Compound; Symmetry; System; Functional; Remark; Result
SiH2F* dissociation into SiHF* and H* on the Si-terminated C49-TiSi2(021) surface (a < c < b); -; -; optB88-vdW//rev-vdW-DF2; not checked against measurements; reaction energy with each species adsorbed separately -0.09 eV
GaN; P63mc, #186; interstitial H at the I2 stacking fault on (0001), in the q = +1 charge state; HSE06 on r2SCAN geometries; not checked against measurements; "minimum segregation energy over sites in the planar fault, for the side of the polar fault on which the defect has the lower energy, negative if bound to the fault -0.005 eV; dopant segregation energy at the most favorable site near the fault, taken from the side of the polar fault with the lower dopant energy, negative values meaning segregation is favored -0.027 eV"
gaseous Mo(C2H4)(CO)2⁺; -; doublet, cation of: dicarbonyl(ethylene)molybdenum; ωB97M-V//ωB97X-D3(BJ); a ground state's spin is unsure; quartet-state electronic energy with respect to the doublet state 0.02 eV
sinoite (Si2N2O); -; nitrogen vacancy (VN), charge 0, spin 1/2, about C1 symmetry, nucleus: N with 3 Si at 1.71 to 1.72 Å, 4.67 Å from the atom with the most spin; DD-PBE0 on HSE06 geometries; "a lower, rearranged state exists; the state is in doubt"; "¹⁴N Fermi contact hyperfine constant 13.3 MHz; nitrogen-14 anisotropic hyperfine parameter (A∥ − a)/2 2.73 MHz; ¹⁴N nuclear quadrupole coupling constant -1.86 MHz; site spin magnetisation (Voronoi-cell integration) 0.051 electrons"
amorphous In-Ga-Zn oxide (In:Ga:Zn = 1:3:6); -; "O atom (bonded to 2 Ga and 2 Zn; 2.52 Å from the defect) at interstitial H (charge -1; as H on metal; nearest metals Ga at 1.6 Å, Zn at 1.9 Å, Ga at 2.5 Å, Zn at 3.2 Å and Zn at 3.5 Å)"; DFT (r2SCAN); "not checked against measurements; a learned potential made the glass; usually not the lowest form at this charge; without the cell's charged background, about 0.2 eV higher per unit of positive charge; with the core hole its sign may differ"; "initial-state O 1s core-level shift (CLS) from the mean O binding energy in the defect-free film -0.07 eV; O 1s BE shift (initial state only, same atom, defective minus pristine) -0.60 eV"
pristine CoSi2(111) terminated by a complete Si–Co–Si triple layer; -; "surface Si atom (bonded to 3 Co and Si, and to N of the adsorbate; 0.1 Å above the adsorbate-free surface's top heavy atom) beside intact adsorbed N2O, coverage 0.91 × 10¹⁴ cm⁻²"; r2SCAN+rVV10; at best metastable, as a reacted form is lower; "length of the shortest silicon–cobalt bond 2.21 Å; max. Si-Co bond distance 2.38 Å; d_Si-Si 2.61 Å; surface–adsorbate Si–N bond length 1.81 Å"
Ni_5 on Si(111):CH3, one CH3 per outermost Si atom; -; lowest total energy among the structures sampled, no cluster-surface reaction; r2SCAN+rVV10; "this method missed its lab check; may include a change of the surface itself; an atom lies within the surface; a larger cell may hold a lower, longer shape; the flat form isn't level"; "formation energy per atom with respect to bulk metal 0.80 eV; E_b/n relative to isolated gas-phase atoms (positive = bound) 4.05 eV; energy cost of dividing into two surface-bound clusters with 3 and 2 atoms 1.09 eV"
shorted FeCAP made of (001)-oriented Pca21 Hf0.5Zr0.5O2 and W(110) electrodes; -; 8 cation planes thick, ordered alloy, bcc W strained to fit the film, abrupt single-domain model, polarization counted from cubic fluorite, with Ta in place of all the outermost cations and 1/2 O added for each outermost cation at its top interface; RPBE on r2SCAN+rVV10 geometries; "not checked against measurements; such voltages were far off in lab checks, mostly with the wrong sign"; internal bias voltage at zero displacement field (top minus bottom electron barrier height) -0.19 V
single Ti dopant replacing a host atom 3.1 Å under the W(100) surface; -; -; RPBE on rescaled rev-vdW-DF2 geometries; the same calculation in rev-vdW-DF2 missed its lab check on pure metals; "Ti_W defect formation energy with chemical potentials from solid Ti and solid W -0.70 eV; energy of the impurity at this site relative to the same kind of site 4.6 Å deep (negative means more stable here) -0.28 eV"
w-AlN:Gd with Gd at 8.33% of cation sites; -; (0001)-oriented film at +2% biaxial strain, single Al44Gd4N48 special quasirandom structure, monodomain; DFT-PBEsol; the same calculation in r2SCAN+rVV10 missed its lab check; clamped-film piezoelectric coefficient d33,f along the film normal 8.27 pm/V
potassium–manganese neutral-atom pair in isolation; -; pair energy minus the sum of the isolated-atom energies, lowest state found; scalar-relativistic r2SCAN; not checked against measurements; "two-body interaction energy at 3 Å separation 0.039 eV; two-body interaction energy at 3.25 Å separation -0.154 eV"
substrate-free ZrO2 film 6 cation layers thick, cut parallel to the (100) plane of the antipolar Pbca crystal; -; hkl in the 10.1 × 5.3 × 5.1 Å cell setting, 3 H2O/27 Å² adsorbed on each face; r2SCAN+rVV10; not checked against measurements; "layer-averaged cation Bader charge (cation layer 1 from the surface, mean of top and bottom) 2.69 e; layer-averaged cation Bader charge (cation layer 2 from the surface, mean of top and bottom) 2.68 e; layer-averaged cation Bader charge (cation layer 3 from the surface, mean of top and bottom) 2.68 e"
gas-phase abstraction from HfF4 by atomic hydrogen to form HfF3 and HF; -; -; ωB97M-V//ωB97X-D3(BJ); "this method missed its lab check on activation energies; the saddle lies below the separated products; strong spin-orbit coupling is left out"; ΔH‡(298 K) relative to separated reactants on the doublet surface 95.3 kJ mol⁻¹
monoclinic HfO2; P21/c; H on O's site, threefold O site, charge +1, no free-carrier scattering, 1e20 defects/cm³; HSE06 (partly with r2SCAN force constants) + T-matrix and Boltzmann transport; "the same calculation in r2SCAN missed its lab check on dopants that give free carriers; the defect's scattering is probably a little low; the host's anharmonic force constants fit less well than usual"; "⟨τ_ph-def⁻¹⟩ at 1.5 THz 1.2 ns⁻¹; ⟨τ_ph-def⁻¹⟩ at 2 THz 4.5 ns⁻¹; ⟨τ_ph-def⁻¹⟩ at 3 THz 18 ns⁻¹; ⟨τ_ph-def⁻¹⟩ at 4 THz 26 ns⁻¹; ⟨τ_ph-def⁻¹⟩ at 6 THz 46 ns⁻¹; ⟨τ_ph-def⁻¹⟩ at 8 THz 56 ns⁻¹"
AlN; -; nitrogen-on-aluminum antisite defect (NAl), charge -1, spin 1/2, about Cs symmetry, nucleus: Al with 4 N at 1.85 to 1.92 Å, 2.98 Å from the atom with the most spin, mean of 2 alike; PBEsol on HSE06 geometries; the isotropic part lacks core polarization; "²⁷Al isotropic hyperfine coupling constant -3.76 MHz; ²⁷Al anisotropic hyperfine constant b (A∥ = a + 2b) 0.67 MHz"
cleavage by HF in water of the Si–N bond of a corner Si(NH2)-NH unit in the silicon nitride cage cluster Si4(NH)6 with its remaining corners capped by H; -; extra explicit waters: 3, etchant: 1 M, mechanism: associative, path: alternative to the lowest found; r2SCAN-D4/SMD//B3LYP-D4; "this method missed its lab check; ωB97M-V's Si-N barriers are far below those from measured etch rates"; Gibbs free energy barrier at 25 °C (largest rise from the reactants or any preceding minimum) 11.1 kJ mol⁻¹
aqueous conversion of [Cu(OH)3(H2O)] (square planar, singlet) to [Cu(OH)3(H2O)2] (square pyramidal, singlet); -; balancing H2O in the liquid state; PBE0-D3(BJ)/SMD//B3LYP-D4 with no outer waters; not checked against measurements; standard Gibbs free energy change at 25 °C 6.6 kJ mol⁻¹
O vacancy with added N near the interface of SiO2 on Si0.5Ge0.5(001) strained to Si; -; depth in Si0.5Ge0.5 = 0.3 Å, relative to interface 1; hybrid DFT (HSE06); one site in one model; "total spin moment in charge state -1 0.00 μ_B; shortest bond distance from the N atom, to a neighbouring Si, charge state -1 1.63 Å; q_IAO(N), charge state -1 -1.15 e"
amorphous phase of In-Ga-Zn-O with 2:3:1 cation stoichiometry; -; "Zn atom (bonded to 4 O; 3.52 Å from the defect) at an O vacancy holding one H (charge -1; as H on metal; the missing O was bonded to 1 In and 2 Ga; nearest metals Ga at 2.0 Å, In at 2.1 Å, Ga at 2.2 Å, Ga at 2.6 Å and Ga at 3.4 Å)"; LAK on r2SCAN geometries; "such values missed their lab check; a learned potential made the glass; it may ionize in a larger cell; metals trap two of the electrons, and in HSE06 such forms are almost never as stable as charge +1"; ⁶⁷Zn C_Q -33.2 MHz
tetragonal (P42/nmc) ZrO2 with Ge on 12.5% of the cation sites; -; stress-free, one quasi-random Zr28Ge4O64 cell; HSE06 on r2SCAN+rVV10 geometries; "the same calculation in r2SCAN+rVV10 missed its lab check; the monoclinic phase is strongly distorted; the tetragonal cell is distorted, and is tetragonal only on average"; energy relative to the monoclinic phase 14.5 meV per formula unit
silicon-doped Hf0.5Zr0.5O2, monoclinic P21/c polymorph, 9.38% cation-site doping; -; 0 GPa, Zr15Hf14Si3O64 quasirandom supercell, single configuration; DFT (LDA); "not checked against measurements; the monoclinic phase is strongly distorted"; ε_∞ (mean) 5.00
gas-phase dissociation BMe(NH3) → B(NH3) + CH3; -; -; PBE0-D3(BJ)//ωB97X-D3(BJ); not checked against measurements; bond dissociation energy at 0 K 3.67 eV
aqueous cleavage of the Ge-H bond of GeH(GeH3)2-H (a cluster model of germanium) by water (helped by HF); -; 3 extra explicit H2O, [etchant] = 1 M, direct route, no adduct; r2SCAN-D4/SMD//B3LYP-D4; "this method missed its lab check; the change with temperature is unreliable; ωB97M-V's barriers for Ge and SiGe are far above those from measured etch rates"; log₁₀(k_TST/s⁻¹) per bond (80 °C, [etchant] = 1 M) -9.7
V_N near the Si3N4/Al0.25Ga0.75N interface on the polar faces of Al0.25Ga0.75N; -; 2.3 Å from the N-face Al0.25Ga0.75N (000-1) interface (interface 2) into the amorphous Si3N4, bonded to 3 Si; DFT (r2SCAN); "one site in one model; a metastable level in HSE06; the glass itself may hold the carrier; a nearby site is lower; a lower state of another sort isn't counted; the defect moves or rebonds away from this site; the same calculation in HSE06 missed its lab check"; energy of the +1/0 transition level relative to the valence-band edge of Al0.25Ga0.75N 2.44 eV